Simulation summary

Within r2SCAN+rVV10, AgTaNbS4 (space group P3m1) is found to have an Ag 4d contribution to N(EF) in states per eV per Ag atom of 0.021, a Ta 5d contribution to N(EF) in states per eV per Ta atom of 1.02, a Nb 4d contribution to N(EF) in states per eV per Nb atom of 0.85 and a S 3p contribution to N(EF) in states per eV per S atom of 0.12.